First-principles data

| compound | space group | method | formation energy per atom [eV/atom] |
|---|---|---|---|
| SrAl2 | P6/mmm | PBEsol | -0.20 |